When Mo in place of W at the WSi2(110) (tetragonal) / TiN(111) (Ti-terminated) coincidence interface (one solute atom per 0.71 nm², matched at 4:9 surface cells, rotated by 0.2°, TiN strained by 1.2% and 0.4%) is calculated with r2SCAN meta-GGA (remark: not checked against measurements; an idealized interface, with no sites tried inside the TiN; the conductor would break within itself first), the fracture-surface segregation energy of a substitutional solute relative to bulk WSi2, solute on the WSi2 side (negative if bound) is -0.17 eV.